First-principles data

SOGGA11-X run on cesium vanadium iodide CsVI3 (space group P63/mmc, no. 194), neutral I vacancy, supercell of 30 atoms (remark: not the ground state) finished: theoretical widest gap near the Fermi level = 3.160 eV, theoretical gap between filled and empty levels = 3.160 eV, net spin moment of the cell = 19 μB, largest spin moment on one atom = 2.875 μB